Computed values

According to GGA-PBEsol, Rh substituting for Ti (3-fold site) in Ti8C5 (R-3m) (1 in 16) has a density of states within about 0.4 eV of the Fermi energy of 0.515 states/eV per atom.

At the HSE level, the neutral point defect Ga_Sb (site 2 of 6) in ordered In0.125Ga0.875Sb (Pmm2, no. 25) (32-atom supercell, referenced to the pure elements) (remark: doubtful: it includes the strain energy of another functional's geometry) shows a defect formation energy of 1.59 eV.